First-principles data

At the rev-vdW-DF2 level, C adsorbed on Rh(111) (1.8 × 10¹⁴ C atoms/cm², lowest-energy position) shows a greatest distance moved by a host atom of 0.10 Å and a lattice distortion energy of the host of 0.18 eV.
At the harmonic transition-state theory on r2SCAN+rVV10//rev-vdW-DF2 level, the reaction Hf(N(CH3)2)2(NH)* + H* → Hf(N(CH3)2)(NH)* + HN(CH3)2* on Hf/N-terminated HfN(100) (remark: the same calculation in rev-vdW-DF2 missed its lab check on barriers; the program warned about an electronic state; the saddle is only one stage's, and another may be higher; DFT didn't follow the whole path) shows a log10 k$_{fwd}$ (s⁻¹ per site, unit coverages) at 200 °C of -16.7, a log10 k$_{fwd}$ (s⁻¹ per site, unit coverages) at 300 °C of -11.2, a log10 k$_{fwd}$ (s⁻¹ per site, unit coverages) at 400 °C of -7.3 and a log10 of the reverse rate constant in s⁻¹ at 300 °C, per site at unit coverages of 0.6.
At the transition-state theory on optB88-vdW//r2SCAN+rVV10 level, the reaction O-H* + HfI4 → O-HfI3* + HI at a full inhibitor layer of acetylacetone (enol) (bound by Hacac + OH* → C5H7O2* + H2O; 3.3 per nm²), less one molecule per cell, on amorphous HfO$_{2}$ film surface with an areal OH density of 6.7/nm² (1.19 nm² supercell, gas pressure 10 Pa) (remark: not checked against measurements; one patch of a glass that a learned potential made; the separated products may be too high; with estimated vibrations) shows an Arrhenius activation energy for product desorption into the gas phase at 250 °C of 0.45 eV and a log10[k$_{des}$(product) (s⁻¹)] at 250 °C of 11.1.
According to r2SCAN on HSE06 geometries, an O vacancy defect paired with an O vacancy defect in α-quartz silica (#154) (charge +1, spin 1/2, about C1 symmetry, nucleus: Si with 3 O at 1.62 to 1.64 Å and 1 Si at 2.41 Å, 2.41 Å from the atom with the most spin) (remark: this charge is never the stable one) has a Voronoi atomic spin population ρ of 0.116 electrons.